Simulation summary

Compound	Space group	Case	Method	Calculated bandgap [eV]	lab value
Fr3Rb2AgSbP	R3m	on the lattice of Fr3K2AgSbP	hybrid DFT (HSE06)	1.3	-
HfNbSe2Te2	P3m1	-	hybrid DFT (HSE06)	0.0	-
KIn3As2Se2	P-4m2	-	PBE0	1.7	-
Zr2Mn6B	Fm-3m	spins up-up-down	DFT-PBEsol	0.0	-
MgHgPb2As4	I-4	+1% biaxial strain in the (001) plane, other dimensions held	hybrid DFT (HSE06)	0.0	-
C2H7N3O2	P-1	at 2 GPa	r2SCAN+D3(BJ)	3.9	-
CoSi4O10	P4/ncc	-	r2SCAN+rVV10	1.2	-
CsLaPbF6	P321	P3 order with 40% unlike pairs	CAM-B3LYP	9.3	-
monoclinic benzene (C6H6)	-	at 1 GPa	rVV10	3.9	-
rhombohedral BaTiO3	-	-	PBEsol+SOC	2.3	BaTiO3 (P4mm): band gap 3.05 eV (approximate value)
CdGaPSe	R3m	-	DFT (r2SCAN)	1.1	-
CF4 phase II	-	at 3 GPa	HSE06+D3	12.4	-
Ba2AgIn4Al3	P-4m2	-	BEEF-vdW	0.0	-
SeO2	Pmc2_1	-1% biaxial strain in the (010) plane	DSH	6.6	-
InNbS3	P2_1/m	+1% biaxial strain in the (100) plane	r2SCAN+rVV10	0.0	-
MgMnF6	Fm-3m	spins up-up-down-down	DFT (LDA)	2.1	-
Ba2HfSnS6	Pmn2_1	-	mTASK	2.4	-
Lu3AlO6	Cmc2_1	-	rSCAN	4.6	-
TaRh	Cmmm	-	SOGGA	0.0	TaRh (phase not stated): band gap 0 eV (a metal, no gap)
C6Br6	P2_1/c	+1.5% biaxial strain in the (100) plane, other dimensions held	DFT (LDA)	2.4	-
C32H30O8S2	P-1	at 1.5 GPa	HSE06+D3(BJ)	1.2	-
AlAsO4	C222_1	-3% biaxial strain in the (001) plane	DFT-PBEsol	4.0	-
La3FeO6	Cmc2_1	spins ferromagnetic	WC	1.5	-
LuCu4Al8	I4/mmm	-	hybrid DFT (HSE06)	0.0	-